First-principles data

Formula	Symmetry	Case	Method	Result	expt.
SnSrF6	R-3, rhombohedral	-	DFT (r2SCAN)	volumetric mass density 3.35 g/cc; ΔE vs. competing phases 16 meV per atom; cohesive energy per atom 4.61 eV/atom	-
InTlS2-III	-	-	DFT-PBE	volumetric mass density 6.41 g/cc; ΔE vs. competing phases 17 meV per atom; cohesive energy per atom 3.14 eV/atom	-
ErSF	Pnma	-	DFT-PBE	volumetric mass density 6.22 g/cc; ΔE vs. competing phases -4 meV per atom	ErSF (tetragonal PbFCl type, P4/nmm): density = 7.63 g/cm³ (X-ray density)
GaBaNaH6	F-43m, cubic	-	DFT (r2SCAN)	volumetric mass density 3.47 g/cc; ΔE vs. competing phases 55 meV per atom; cohesive energy per atom 2.49 eV/atom	-
TlLiI4	C2, monoclinic	-	DFT-PBE	volumetric mass density 2.95 g/cc; ΔE vs. competing phases 48 meV per atom; cohesive energy per atom 2.07 eV/atom	-
Mg2CaAs2	P-3m1, trigonal	-	r2SCAN+rVV10	volumetric mass density 3.45 g/cc; ΔE vs. competing phases -112 meV per atom	density = 3.4 g/cm³ (Al2CaSi2 type, X-ray density)
Ga2Co4WZr	I41/amd, tetragonal	-	DFT (r2SCAN)	volumetric mass density 10.25 g/cc; ΔE vs. competing phases -14 meV per atom; cohesive energy per atom 5.06 eV/atom; DOS(E_F) 0.17 per eV per atom	-
TlCsO2	R-3m, rhombohedral	-	r2SCAN+rVV10	volumetric mass density 8.49 g/cc; ΔE vs. competing phases 5 meV per atom; cohesive energy per atom 3.32 eV/atom	-
Pt2NiFeMn	Cm, monoclinic	-	DFT (r2SCAN)	volumetric mass density 13.51 g/cc; ΔE vs. competing phases 135 meV per atom; cohesive energy per atom 5.12 eV/atom; DOS(E_F) 0.52 per eV per atom	-
Al3Pt2La	P6/mmm, hexagonal	-	DFT-PBE	volumetric mass density 8.96 g/cc; ΔE vs. competing phases 62 meV per atom; cohesive energy per atom 5.24 eV/atom; DOS(E_F) 0.55 per eV per atom	-
Nb3ZrO6	R-3, rhombohedral	without spin polarization	DFT (r2SCAN)	volumetric mass density 5.50 g/cc; cohesive energy per atom 7.08 eV/atom	-
Fe2Pb2O5	I-4m2, tetragonal	-	r2SCAN+U	volumetric mass density 6.68 g/cc; ΔE vs. competing phases 74 meV per atom	Fe2Pb2O5 (tetragonal): density = 8180 kg/m³
Be2Mn	P63/mmc, hexagonal	-	DFT (r2SCAN)	volumetric mass density 4.32 g/cc; cohesive energy per atom 3.84 eV/atom; DOS(E_F) 0.14 per eV per atom	density = 4.494 g/cm³ (X-ray density)
Ac2GeI2	R-3m, rhombohedral	-	r2SCAN+D4	volumetric mass density 6.29 g/cc; ΔE vs. competing phases -19 meV per atom	-
NaBiS2	I41/amd	-	DFT-PBE	volumetric mass density 5.13 g/cc; ΔE vs. competing phases 26 meV per atom; cohesive energy per atom 3.17 eV/atom	-
ScO2	P42/mnm	-	DFT-PBE	volumetric mass density 3.28 g/cc; ΔE vs. competing phases 417 meV per atom; cohesive energy per atom 5.99 eV/atom; DOS(E_F) 0.63 per eV per atom	-
PbTl2Ba5	I4/mcm, tetragonal	-	r2SCAN+rVV10	volumetric mass density 6.20 g/cc; cohesive energy per atom 2.90 eV/atom; DOS(E_F) 0.582 per eV per atom	-
ZrAg6F14	C2/m, monoclinic	-	DFT (r2SCAN)	volumetric mass density 5.02 g/cc; ΔE vs. competing phases 47 meV per atom; cohesive energy per atom 3.59 eV/atom	-
CoNa2O3	C2/m, monoclinic	-	DFT (r2SCAN)	volumetric mass density 4.23 g/cc; ΔE vs. competing phases 7 meV per atom; cohesive energy per atom 4.03 eV/atom	-
Fe3NbN4	Pm-3m	-	DFT (r2SCAN)	volumetric mass density 6.72 g/cc; ΔE vs. competing phases 113 meV per atom; cohesive energy per atom 5.29 eV/atom; DOS(E_F) 0.33 per eV per atom	-
RhO2H	R3m, rhombohedral	-	optB86b-vdW	volumetric mass density 6.06 g/cc; ΔE vs. competing phases 55 meV per atom	-
TaInS2	P-6m2, hexagonal	-	DFT-PBE	volumetric mass density 6.95 g/cc; ΔE vs. competing phases -14 meV per atom; cohesive energy per atom 5.03 eV/atom; DOS(E_F) 0.37 per eV per atom	-
Bi2GdO4Cl	P4/mmm, tetragonal	-	DFT (r2SCAN)	volumetric mass density 8.23 g/cc; ΔE vs. competing phases -90 meV per atom; cohesive energy per atom 4.85 eV/atom	-
orthorhombic CoLa2O4	Cmce, orthorhombic	-	r2SCAN+U	volumetric mass density 6.82 g/cc; ΔE vs. competing phases 13 meV per atom	-